{"formula": "ordered Mg₀.₅Zn₀.₅SiO₃", "sg": "No. 146", "xc": "PBE+U", "remark": "doubtful: it includes the strain energy of another functional's geometry", "energy of mixing from ZnSiO3 and MgSiO3 in the R32 structure [meV/atom]": -8.054}